Computed values

At the HSE06 level, the complex formed by a Ca atom occupying a Hf lattice site and a Cu interstitial defect (Ca_Hf–Cu_i) in monoclinic hafnium dioxide (space group No. 14) shows a pairing energy (Fermi level in the middle of the gap, positive means attraction) of 0.96 eV and a pairing energy (Fermi level at the conduction band minimum, positive means attraction) of 0.11 eV.